r2SCAN+rVV10 predicts that Bi6Ca3Pb3Te16 (R-3m, No. 166) has an E_form of -0.6 eV atom⁻¹. DFT-r2SCAN gives the Ca2SnTe3(211) surface (I4/mmm, No. 139) a specific surface energy of 0.4 J m-2. DFT-HSE06 predicts that AlBaLaO5Sr (P4/nmm, No. 129) has a theoretical minimum vertical gap between the valence and conduction bands of 4.20 eV, a calculated density of 6.04 g/cm^3 and a formation energy with respect to competing phases of 67 meV per atom. DFT-r2SCAN predicts that Cs2O12ReTa3 (P4332, No. 212) has a net magnetization of 0.0 μB per atom. r2SCAN+rVV10 predicts that Nb3S3Se (Cm, No. 8) has a calculated density of 5.90 g/cm^3, a formation energy with respect to competing phases of 67 meV per atom, a cohesive energy of the solid of 5.79 eV atom⁻¹ and a density of states at the Fermi energy of 0.22 per eV per atom. r2SCAN+rVV10 predicts that CsMgSb (P4/nmm, No. 129) has a V/N of 36 Å^3/atom. DFT-r2SCAN predicts that Ni2SiAs (P21/m) has a B_0 of 151 GPa. DFT-r2SCAN predicts that the O25W8(001) surface (P-4, No. 81) has a specific surface energy of 0.7 J m-2.